{"compound": "adsorbate-free (111) surface of CoSi2 with Si/Co/Si as its top three atomic layers", "system": "surface Si atom (bonded to 3 Co and 3 Si, and to Cl and Ta of the adsorbate; level with the adsorbate-free surface's top heavy atom; one of 2 alike) beside intact adsorbed TaCl5, coverage = 0.91/nm2", "method": "r2SCAN+rVV10", "remark": "at best metastable, as a reacted form is lower", "shortest bond length Si-Co [Å]": 2.24, "longest bond length Si-Co [Å]": 2.32, "shortest bond length Si-Si [Å]": 2.56, "longest bond length Si-Si [Å]": 2.61, "bond length Si-Cl (to the adsorbate) [Å]": 2.20, "bond length Si-Ta (to the adsorbate) [Å]": 3.13}